First-principles data

AlGa₅P₆ [P3m1] by PET-OMAD-S (machine-learned potential) -> heat of formation -0.42 eV atom⁻¹
MgO₂Pb [P4/nmm] by DFT-PBEsol (remark: doubtful: it includes the strain energy of another functional's geometry) -> heat of formation -1.70 eV atom⁻¹
AgAu₂CuSn₄ [P2/m] by DFT-PBE -> heat of formation -0.11 eV atom⁻¹
N₆Ta₅V [P6̄] by DFT-PBEsol -> heat of formation -1.32 eV atom⁻¹
O₄TiV [I4̄m2], starting from the I4̄m2 structure by WC (remark: doubtful: it includes the strain energy of another functional's geometry) -> heat of formation -2.69 eV atom⁻¹
CdMg₅O₆ [Cm] by DFT-PBEsol -> heat of formation -2.39 eV atom⁻¹
CuH₃Sr [Pm3̄m] by PET-OMat-S (machine-learned potential) -> heat of formation -0.32 eV atom⁻¹
cubic perovskite AgF₃Mg [Pm3̄m] by DFT (LDA) -> heat of formation -2.85 eV atom⁻¹
S₄SnW [Pmn2₁] by DFT (LDA) (remark: doubtful: it includes the strain energy of another functional's geometry) -> heat of formation -0.54 eV atom⁻¹
AlGa₅N₆ [Cm] by PET-OMAD-S+D3(BJ) (machine-learned potential) -> heat of formation -0.83 eV atom⁻¹
NbO₁₀Ta₂V [Pm] by DFT-PBEsol (remark: doubtful: it includes the strain energy of another functional's geometry) -> heat of formation -2.60 eV atom⁻¹
YAgOTe [R3m] by SevenNet-0 (machine-learned potential) -> heat of formation -1.45 eV atom⁻¹